Computed values

crystal, system, functional, remark, zinc-67 quadrupolar coupling C_Q [MHz], EFG asymmetry parameter η
amorphous InGaZnO4 of low density (5.24 g/cm³), "Zn atom (bonded to 4 O; 2.98 Å from the defect) at an O vacancy holding one H (charge +1; as H on metal; the missing O was bonded to 1 In, 1 Ga and 1 Zn; nearest metals Zn at 1.8 Å, In at 2.0 Å, Ga at 2.8 Å, Zn at 3.0 Å and Zn at 3.3 Å)", DFT-r2SCAN, such values missed their lab check; a learned potential made the glass; the structure isn't a minimum in HSE06, -18.6, 0.60